tetrataenite (NiFe), pressure: 5 GPa
functional: DFT-PBE
relative change in volume ΔV/V0: -2.495 %

SnSi2CGe2 (P3m1, trigonal), pressure: 4 GPa
functional: rev-vdW-DF2
relative change in volume ΔV/V0: -5.093 %

Ti4Mo2CN (P-3m1), at 2 GPa
functional: DFT-PBE
relative change in volume ΔV/V0: -1.049 %

RhCo3 (P-6m2, hexagonal), pressure: 10 GPa
functional: DFT-PBEsol
relative change in volume ΔV/V0: -3.670 %

TiWCN (R3m, rhombohedral), pressure: 12 GPa
functional: DFT (r2SCAN)
relative change in volume ΔV/V0: -3.465 %

delafossite PdCoO2 (R-3m), at 12 GPa
functional: DFT-PBE
relative change in volume ΔV/V0: -5.253 %

Cu2ZnSnSe4 (I-42m, tetragonal), pressure: 6 GPa
functional: DFT-PBEsol
relative change in volume ΔV/V0: -7.292 %

Si3P4 (P63/m), at 3 GPa
functional: DFT-PBE
relative change in volume ΔV/V0: -3.641 %

Li2CaSiO4 (I-42m, tetragonal), pressure: 7.5 GPa
functional: DFT-PBEsol
relative change in volume ΔV/V0: -6.574 %

GaAlAs2 (P3m1, trigonal), pressure: 2 GPa
functional: DFT-PBE
relative change in volume ΔV/V0: -2.882 %

Rb3CrBr6 (I4/mmm, tetragonal), pressure: 2 GPa
functional: DFT-PBEsol
relative change in volume ΔV/V0: -9.612 %

Mg4As2O9 (P-3, trigonal), pressure: 6 GPa
functional: DFT-PBE
relative change in volume ΔV/V0: -3.747 %

PbCaSn2O6 (P4/mmm, tetragonal), pressure: 16 GPa
functional: DFT-PBE
relative change in volume ΔV/V0: -8.480 %

ScAgC2 (P4/nmm, tetragonal), pressure: 6 GPa
functional: DFT-PBE
relative change in volume ΔV/V0: -4.407 %

TaNb2VN4 (R3m, rhombohedral), pressure: 3 GPa
functional: DFT-PBE
relative change in volume ΔV/V0: -0.939 %

SrTiN2 (P4/nmm, tetragonal), pressure: 5 GPa
functional: DFT-PBEsol
relative change in volume ΔV/V0: -3.511 %

Hf2Nb2TiC5 (I4mm, tetragonal), pressure: 8 GPa
functional: DFT-PBEsol
relative change in volume ΔV/V0: -2.663 %

WMoO6 (P4/mmm, tetragonal), pressure: 6 GPa
functional: DFT (r2SCAN)
relative change in volume ΔV/V0: -2.314 %

In2TeS (R-3m, rhombohedral), pressure: 2 GPa
functional: DFT-PBEsol
relative change in volume ΔV/V0: -3.194 %

Sn2CGe (P-4m2, tetragonal), pressure: 6 GPa
functional: DFT (r2SCAN)
relative change in volume ΔV/V0: -6.234 %

Rb3NbSe4 (I-42m), at 1.5 GPa
functional: DFT-PBE
relative change in volume ΔV/V0: -8.896 %

Li5F3Cl2 (R-3m, rhombohedral), pressure: 6 GPa
functional: DFT (r2SCAN)
relative change in volume ΔV/V0: -8.637 %

PbSnSTe (R3m, rhombohedral), pressure: 0.5 GPa
functional: DFT-PBE
relative change in volume ΔV/V0: -1.456 %

3R-WS2, pressure: 3 GPa
functional: PBE+D3(BJ)
relative change in volume ΔV/V0: -4.630 %

ScInN2 (R-3m, rhombohedral), pressure: 8 GPa
functional: DFT-PBE
relative change in volume ΔV/V0: -4.002 %

Mg2Cd4S3Se3 (P3m1, trigonal), pressure: 8 GPa
functional: DFT (r2SCAN)
relative change in volume ΔV/V0: -10.65 %

CuPt-ordered InGaSb2, pressure: 4 GPa
functional: DFT-PBEsol
relative change in volume ΔV/V0: -7.042 %

Sn3C2Ge (P3m1, trigonal), pressure: 4 GPa
functional: DFT-PBEsol
relative change in volume ΔV/V0: -4.968 %

Co2Ir (I4/mmm), at 5 GPa
functional: DFT-PBEsol
relative change in volume ΔV/V0: -1.762 %

RuFeAl2 (P4/mmm), at 2 GPa
functional: DFT-PBE
relative change in volume ΔV/V0: -1.084 %

CoAuCu2Sn4 (P3m1, trigonal), pressure: 3 GPa
functional: DFT-PBE
relative change in volume ΔV/V0: -3.128 %

Zn2SeTe (P3m1, trigonal), pressure: 8 GPa
functional: DFT-PBEsol
relative change in volume ΔV/V0: -10.50 %